Computed values

AlGeNaO4 (space group I-4) | HSE06 | volume: 14 Å³ per atom